DFT results

Within TASK, MgIn2SiO6 (R-3) (using the MgY2SiO6 cell parameters) is found to have a mean electron effective mass of 0.35 m_e. Within DFT (LDA), CsRbCaFeH6 (P3m1) (remark: doubtful: the gap is so narrow that the bands may be inverted) is found to have a mean electron effective mass of 0.63 m_e.